Computed values

compound; symmetry; system; method; remark; result
Cd3Hg3S2Te4; Pm; neutral interstitial Cu atom, 24-atom cell, from the pure elements; N12; doubtful: it includes the strain energy of another functional's geometry; formation energy 0.95 eV
Ba2LaYSe4; P2/m; neutral Y on the Ba site (site 1 of 2), 32-atom cell; r2SCAN; -; density of states within about 0.4 eV of the Fermi level 0.440 states/eV per atom